DFT results

InCa2 (space group Pnma), (001) in-plane biaxial strain of +2%
functional: PET-OMAD-S (machine-learned potential)
E(ε) − E(0): 4.361 meV/atom
half-trace of the in-plane stress tensor (compression negative): 1.097 GPa

ordered Sn0.25Ge0.75 (space group P-3m1), (0001) biaxial strain, ε_∥ = +4.5%, ε_⊥ = 0
functional: PET-OMAD-S (machine-learned potential)
E(ε) − E(0): 37.37 meV/atom
half-trace of the in-plane stress tensor (compression negative): 4.687 GPa

Cu2Mg (space group I4/mmm), uniaxial strain ε = -3% along [100]
functional: PBE+D3(BJ)
remark: doubtful
E(ε) − E(0): -1.794 meV/atom

2H-silver, (11-20) biaxial strain, ε_∥ = +1.5%, ε_⊥ = 0
functional: SevenNet-0 (machine-learned potential)
E(ε) − E(0): 4.710 meV/atom
half-trace of the in-plane stress tensor (compression negative): 2.663 GPa

AlGaInSb3 (space group P3m1), shear strain of +6.75% between the [1-100] and [0001] directions
functional: MACE-MPA-0+D3(BJ) (machine-learned potential)
E(ε) − E(0): 8.364 meV/atom
shear stress τ: 1.300 GPa

Ti2Si2N4SO (space group Cm), -1.5% biaxial strain in the (001) plane, other dimensions held
functional: MACE-MPA-0+D3(BJ) (machine-learned potential)
E(ε) − E(0): 5.482 meV/atom
half-trace of the in-plane stress tensor (compression negative): -4.615 GPa

ordered W0.25Mo0.75S2 (space group P-6m2), (0001) in-plane biaxial strain of +1%
functional: PBE+D3(BJ)
E(ε) − E(0): 3.052 meV/atom
half-trace of the in-plane stress tensor (compression negative): 2.771 GPa

SnTiBa2O6 (space group Pmm2), uniaxial strain ε = +1.6% along [001]
functional: DFT (r2SCAN)
E(ε) − E(0): 1.564 meV/atom
uniaxial stress (tension positive): 2.528 GPa